monoclinic GdEuLiS₃ in C2/m, monoclinic by r2SCAN meta-GGA -> total magnetic moment per atom 0.00 μ_B/atom
tetragonal Al₂Ir₂Sc in P4/mbm, tetragonal by r2SCAN meta-GGA -> total magnetic moment per atom 0.06 μ_B/atom
K3Cu2VCl9 in P-3m1 by r²SCAN+U -> total magnetic moment per atom 0.20 μ_B/atom
rhombohedral IrRuF₆ in R3̄, rhombohedral by r2SCAN meta-GGA -> total magnetic moment per atom 0.12 μ_B/atom
tetragonal PtFe₃ in I4/mmm, tetragonal by r2SCAN meta-GGA -> total magnetic moment per atom 2.32 μ_B/atom; vs measured: PtFe3 (Cu3Au (L1_2) type, ordered, Pm-3m): saturation moment per atom = 2.2 μB (extrapolated to 0 K, magnetization)
monoclinic MgV₂O₁₀P₂ in C2/m, monoclinic by r²SCAN+U -> total magnetic moment per atom 0.00 μ_B/atom
Ti3VIr2 in Pmmm by r2SCAN meta-GGA -> total magnetic moment per atom 0.00 μ_B/atom
monoclinic Mn₂Te₃ in P2₁/m, monoclinic by r2SCAN meta-GGA -> total magnetic moment per atom 1.60 μ_B/atom
orthorhombic Fe₅Mn₃ in Pmm2, orthorhombic by r2SCAN meta-GGA -> total magnetic moment per atom 0.00 μ_B/atom
tetragonal Al₂Ti₂Sc in P4/mbm, tetragonal by r2SCAN meta-GGA -> total magnetic moment per atom 0.00 μ_B/atom
tetragonal Hf₃MnN₄ in I4/mmm, tetragonal by r2SCAN meta-GGA -> total magnetic moment per atom 0.00 μ_B/atom
AgCu(SO4)2 in R-3 by r²SCAN+U -> total magnetic moment per atom 0.17 μ_B/atom